r2SCAN-D4/SMD//B3LYP-D4 with no outer waters and a literature proton hydration energy run on C6H8N3O2⁻ = C6H7N3O2²⁻ + H⁺ in water, ligand, in any protonation state: L-histidinate (remark: the same calculation in ωB97M-V/SMD missed its lab check; the method's mean absolute error on like measurements is 3.4 log units) finished: pKa (25 °C) = 18.6
scalar-relativistic r2SCAN run on isolated neutral Ne–Ba diatomic system, lowest electronic state found, positive when Ba carries the partial positive charge (remark: the basis may hold a barely bound electron too tightly) finished: dipole at 0.35 Å internuclear separation = 0.65 D
optB88-vdW//r2SCAN+rVV10 run on amorphous TiO2 with 4.1 OH per nm², carrying the product of Ru(dmbd)(CO)3 → Ru(dmbd)(CO)2* + CO, reaction Ru(dmbd)(CO)2* + H2 → Ru(dmbd)(CO)2(H2) (which leaves the surface), 1.46 nm² cell (remark: not checked against measurements; one patch of a glass that a learned potential made) finished: activation barrier relative to the adsorbed state = 0.60 eV, transition-state energy referenced to the reactants at infinite separation = 0.35 eV, ΔE, separated reactants → adsorbed products = -0.11 eV, E(separated products) − E(separated reactants) = 0.79 eV, energy required to desorb the gaseous product = 0.90 eV
PBEsol + Landauer transport run on N at the asymmetric 82° grain boundary (-1 3 -2)/(-1 0 1) in C54 TiSi2, lowest arrangement found, 4.97 solute atoms per nm², with a the shortest axis and c the longest (remark: the same calculation in r2SCAN missed its lab check on pure metals' clean boundaries; the solute changed the boundary's structure; a lower structure may exist) finished: segregation-induced change in GB specific resistance = 0.23 fΩ m², AR = 2.24 fΩ m², average reflection probability R for electrons incident from the (-1 3 -2) grain = 58.3 %, average reflection probability R for electrons incident from the (-1 0 1) grain = 59.4 %, specific Landauer conductance (per unit area) = 0.2621 ×10¹⁵ S/m²
r2SCAN with semicore states run on amorphous oxide with a metal composition of In:Ga:Zn = 1:1:2, O atom (bonded to 2 In and 2 Zn at 1.95 to 2.27 Å), non-defective cell, melt-quench realization 4 (remark: such values missed their lab check; a learned potential made the glass) finished: ¹⁷O QCC (C_Q) = 2.53 MHz
DFT (r2SCAN) run on the fcc Ir(111) / 4 atomic planes of rock-salt HfN(001) / fcc Ir(111) junction, listed from the bottom up, matched at 5:3:5 surface cells, strained by up to 2.7%, each crystal's close-packed rows turned from the last one's by 14° then 14°, the two leads aligned (remark: an idealized interface) finished: interlayer spacing between the lower Ir and the HfN = 2.66 Å, shortest Ir-N contact at the bottom HfN-on-Ir interface = 3.19 Å, shortest Ir-Hf contact at the bottom HfN-on-Ir interface = 2.67 Å
PBEsol + non-self-consistent spin-orbit coupling on rescaled r2SCAN geometries run on Mo (Im-3m), free-standing 3.94 nm thick (100) film, 25 atomic layers, 300 K, current along [001] (remark: not checked against measurements) finished: ballistic conductance divided by width (G_b/W) = 40.7 G₀/nm, area-normalized ballistic conductance = 0.805 ×10¹⁵ S/m², specific ballistic conductance (G/A) divided by its bulk value = 0.622, electrical conductivity normalized to the bulk value for the same constant relaxation time = 0.427
ωB97M-V//PBE0-D3(BJ) run on gas-phase reaction Cu(acac)(CNMe) → Cu(acac) + CNMe, CNMe: methyl isocyanide, acac: acetylacetonato (remark: this method missed its lab check) finished: bond dissociation energy at 298 K (as an enthalpy) = 158.8 kJ/mol, Δ_rG (298 K, 1 bar) = 115 kJ/mol, Δ_rG (500 K, 1 bar) = 83 kJ/mol, Δ_rG (700 K, 1 bar) = 52 kJ/mol
rev-vdW-DF2 run on SiICH3/TiSi(210) (Si termination, lattice parameters b < c < a) (remark: this method missed its lab check; some starts fell apart, so it may be short-lived) finished: formation energy ΔE_f with respect to gaseous CH4, SiH4, HI and H2 = -1.59 eV
optB88-vdW//r2SCAN+rVV10 run on bare ruthenium(0001), reaction [CHO2]* + HfCl4 → Cl* + [CHO2]HfCl3* at a full inhibitor layer of HCOOH (bound by HCOOH → CHO2* + ½ H2; 7.6 per nm²), slab cell with a surface area of 1.57 nm² (remark: not checked against measurements) finished: ΔE, separated reactants → adsorbed products = -1.17 eV
r2SCAN on HSE06 geometries run on α-aluminium oxide, Zn at the Al position, charge 0, spin 1/2, about C1 symmetry, nucleus: O with 3 Al at 1.85 to 1.94 Å and 1 Zn at 2.11 Å, 2.6 Å from the atom with the most spin (remark: in a test radical the isotropic part was over 25% off the all-electron value) finished: isotropic hyperfine interaction with the oxygen-17 nucleus = -13.5 MHz, ¹⁷O dipolar hyperfine coupling T (A∥ = a_iso + 2T) = -15.0 MHz
PBEsol at r2SCAN's lattice run on 4H-silicon carbide (No. 186), interstitial H next to Cl at the C position, 4H structure, net charge -1, near-Cs geometry, strictly C1 finished: minimum H-Si bond distance at the defect site = 1.519 Å
r2SCAN ΔSCF on r2SCAN+rVV10 geometries run on F-covered Si(100)-p(2×1) with all dimers doubly occupied (one F per dimer Si), C atom (in C2H4O2; bonded to 3 H and C) of reacted acetic acid (inserted into a surface Si-Si bond), adsorbate coverage of 0.85 per nm² (remark: not checked against measurements; other products may be lower) finished: C 1s binding energy shift relative to C bonded to 3 H and C in gas-phase AcOH = -0.56 eV, ΔBE_initial-state(C 1s) vs. C bonded to 3 H and C in AcOH(g) = 1.19 eV, C 1s BE shift due to final-state effects (ref. C bound to 3 H and C in AcOH vapour) = -1.75 eV
hybrid DFT (HSE06) run on hexagonal LuRh3B2 (No. 191), at the r2SCAN equilibrium geometry finished: average Fermi velocity = 6.91 ×10⁵ m/s
LAK on r2SCAN geometries run on amorphous InGaZnO4 (cooled at 270 K/ps), O atom (bonded to 3 In and 1 Ga at 1.84 to 2.56 Å), defect-free, quenched sample 1 (remark: such values missed their lab check; a learned potential made the glass) finished: ¹⁷O QCC (C_Q) = 2.39 MHz
scalar-relativistic PBE0 run on isolated neutral As–In diatomic system, lowest state found, referenced to the free atoms (remark: not checked against measurements) finished: interatomic potential at 2.2 Å = -0.996 eV, interatomic potential at 2.4 Å = -1.561 eV
DFT (r2SCAN) run on Rh atom occupying an Ru site in amorphous Ru70Ta30, arithmetic mean over sites (remark: a learned potential made the glass) finished: net Bader charge of Rh = -0.65 e, volume assigned to rhodium by Bader partitioning of the charge density = 15.5 Å³, magnetic moment of the rhodium atom, m(Rh) = 0.0 μ_B, nearest-neighbor distance of Rh = 2.52 Å
one-shot HSE06 on r2SCAN+rVV10 orbitals and geometries run on unsupported (001) nanosheet comprising 6 cationic layers of t-ZrO2 (P42/nmc), planes indexed in a 3.6 × 3.6 × 5.2 Å lattice, strained by -3% along both in-plane axes, bare surfaces (remark: not checked against measurements; the k-mesh can miss a band edge) finished: average ionization potential of the two surfaces = 8.76 eV, electron affinity referenced to the mean vacuum level of the two surfaces = 3.31 eV, calculated electronic band gap (counting any surface states) = 5.5 eV
harmonic transition-state theory on rev-vdW-DF2 run on elementary step CH3C(N)N* → CH3CN* + N* at the Al/Co-terminated (110) surface of CoAl (remark: this method missed its lab check on barriers) finished: log10(k_f/s⁻¹) at 200 °C = 1.0, log10(k_f/s⁻¹) at 300 °C = 3.2, log10(k_f/s⁻¹) at 400 °C = 4.8, log10 of the backward rate constant in site⁻¹ s⁻¹ at 300 °C and unit coverages = -1.6
rev-vdW-DF2 with spin-orbit coupling run on 4-layer stack of H-MoTe2 in AbA BcB CaC AcA stacking, bottom-up stacking notation, uppercase anions (remark: not checked against measurements) finished: calculated electronic band gap = 0.8 eV
r2SCAN + Boltzmann transport with a constant mean free path run on monoclinic molybdenum diarsenide (MoAs2) (No. 12), r²SCAN geometry, b < c < a setting (remark: this method missed its lab check; the bands' parts of the mean Hall coefficient nearly cancel, so unequal scattering could change even its sign; so anisotropic that a polycrystal's value can lie far from the mean) finished: 295 K Hall concentration (unsigned, from the mean Hall coefficient) = 2.64 ×10²² cm⁻³, Hall-effect mobility at 295 K per nm of carrier mean free path = 0.885 cm² V⁻¹ s⁻¹
RPBE//rev-vdW-DF2 run on Al(CH2CHCH2)(N(CH3)2)(a) → Al(CH2CHCH2)(a) + N(CH3)2(a) on mixed Al/Rh-terminated RhAl (110) (remark: this method puts whole depositions too far uphill) finished: ΔE_rxn (species adsorbed separately) = 0.55 eV
LAK on r2SCAN geometries run on amorphous oxide with a metal composition of In:Ga:Zn = 3:1:1, O atom (bonded to 2 In and 1 Ga; to 2 In, 1 Ga and 1 Zn without the defect; 2.44 Å from the defect) at interstitial H (charge +1; as a hydroxyl; nearest metals In at 2.4 Å, In at 2.5 Å, In at 2.6 Å, Ga at 3.1 Å and In at 3.1 Å) (remark: such values missed their lab check; a learned potential made the glass) finished: ¹⁷O QCC (C_Q) = 3.16 MHz
vdW-DF2 run on adsorbed CO2 on the distorted bare c-TaN(100) surface, molecular adsorbate, areal density 0.65 nm⁻² (remark: the same calculation in r2SCAN+rVV10 missed its lab check; the clean slab has a lower form in this method; the thin slab distorts; the surface is metastable, as it has a lower form; a bond of the surface opens) finished: adsorbate binding energy E_b (more negative = stronger binding) = -1.63 eV
DFT (r2SCAN) run on antipolar orthorhombic HfO2 (Pbca) with 12.5 cat.% Y, 6.25 cat.% Si and charge-compensating oxygen vacancies (3.12% of O sites), unstressed, disorder represented by a single Hf26Y4Si2O62 quasirandom cell (remark: not checked against measurements; the polar phase is strongly distorted) finished: energy referenced to the polar Pca21 structure = 4.8 meV per formula unit
r2SCAN+rVV10 run on t-Hf0.5Zr0.5O2 (space group P42/nmc) co-doped with 6.25% La and 6.25% Y on cation sites plus 3.12% compensating V_O per O site, unstressed, disorder represented by a single Hf14Zr14La2Y2O62 quasirandom cell (remark: this method missed its lab check) finished: energy referenced to the polar Pca21 structure = -11.7 meV per formula unit
RPBE ΔSCF on r2SCAN+rVV10 geometries run on gaseous 1,5-cyclooctadiene (cod), C atom (bonded to 2 H and 2 C; one of 4 alike), in the isolated-molecule limit finished: C 1s core-electron binding energy (CEBE) relative to vacuum after calibration to a single measured line = 290.41 eV, C 1s core-level shift with respect to C bound to 4 H atoms in gaseous CH4 = -0.43 eV
ωB97X-D3(BJ) run on transition state of the gas-phase insertion Pt(MeCp)(CH3)3 + SiH2 → Pt(SiH2CH3)(MeCp)(CH3)2, reaction path with spin multiplicity 1 finished: unsigned imaginary frequency ν_i = 218 cm⁻¹, Hirshfeld partial charge summed over the first reactant's atoms = 0.18 e
r2SCAN+rVV10 run on slab model of the orthorhombic Pca21 ZrO2 (001) surface (free-standing, 6 cation layers), polar axis c, 1×2 cell, with 2 × (OH⁻ added on the positive face and H⁺ added on the negative face), doped with 1 Al for Zr and 1 interstitial H per 53 Å² cell, dopants in the middle layers (remark: not checked against measurements; sensitive to the arrangement of H; its sign can depend on which middle layer the dopants took) finished: change in E_vac(positive polar face) − E_vac(negative polar face) due to doping = 0.14 eV
PBEsol ΔSCF on r2SCAN+rVV10 geometries run on amorphous Si3N4 with NH2 and NH surface densities of 4.3 and 4.3 nm⁻², respectively, surface Si atom (bonded to 3 N, and to C of the adsorbate; 1.8 Å below the adsorbate-free surface's top heavy atom) beside reacted 3-hexyne (inserted into a surface Si-N bond), adsorbate coverage of 0.86 per nm² (remark: its lab check passed, but had no case like this; one small patch, and a learned potential made the glass; the surface is metastable, as it has a lower form; other products may be lower) finished: Si 2p3/2 binding energy (referenced to the vacuum level of the adsorbate-free surface, calibrated to one measured line) = 104.76 eV, Si 2p3/2 core-level shift with respect to the substrate line = -0.35 eV
scalar-relativistic r2SCAN run on isolated neutral Sr–Te diatomic system, lowest electronic state found, positive when Te carries the partial positive charge finished: dipole at 1.3 Å internuclear separation = -0.89 D, dipole at 1.4 Å internuclear separation = -1.11 D, dipole at 1.5 Å internuclear separation = 0.18 D, dipole at 1.6 Å internuclear separation = 0.09 D, dipole at 1.8 Å internuclear separation = -2.00 D, dipole at 2 Å internuclear separation = -5.07 D
HSE06 ΔSCF run on polar-face SiO2/4H-SiC interface model 2, Si atom (bonded to 4 C at 1.78 to 1.94 Å; 1.8 Å from the defect's centre; 1.3 Å into the 4H-SiC from the interface at the C face (000-1) of 4H-SiC) at a C dangling bond (backed by three Si) (charge -1; 0.8 Å into the 4H-SiC from the interface at the C face (000-1) of 4H-SiC) in a stack (remark: atoms' shifts narrowly missed their lab check; one small model of the interface; the frozen core made Si's shifts 12% too large in test molecules) finished: change in the same atom's Si 2p binding energy on introducing the defect = -1.01 eV